Calculated properties

We ran WC on Cs2H2SSe (P-1) (remark: doubtful) and found that its mh* (harmonic average over directions) is 0.997 mₑ.

When AgAuCdSiS4 (I-4) is calculated with r2SCAN, the density ρ is 5.402 g/cm^3, the avg. NN distance rNN is 2.290 angstrom, the lattice constant a is 5.572 angstrom and the Au-site bond length averaged over the 4 nearest neighbours is 2.508 angstrom.